Simulation summary

brookite (TiO2), uniaxial strain ∥ [100]: +1.5%, transverse dimensions constant
functional: GGA-PBEsol
conduction-band effective mass: 1.49 m0
measured: unstrained TiO2 (anatase, I41/amd): electron mass = 1 m_e (smallest effective mass, slightly oxygen-deficient)

Al4Ga3InP8 (R3m)
functional: GGA-PBEsol
conduction-band effective mass: 0.35 m0

Mo2ZrO8 (P-3m1), at 4.5 gigapascals
functional: r2SCAN+rVV10
conduction-band effective mass: 0.86 m0

CdBH5 (C2/c), -1.5% biaxial strain in the (001) plane, other dimensions held
functional: GGA-PBEsol
conduction-band effective mass: 0.54 m0